Calculated properties

RPBE on rescaled r2SCAN geometries run on one nitrogen atom introduced into the amorphous W4N structure, in one cell, at the most stable site, with nearby atoms W 2.03, W 2.03, W 2.04, W 2.23, W 2.31 Å away, without zero-point energy (remark: not checked against measurements; the glass itself settled at a site, which makes this unsure; a learned potential made the glass) finished: incorporation energy per atom at the most stable site (N2 gas reference) = -0.67 eV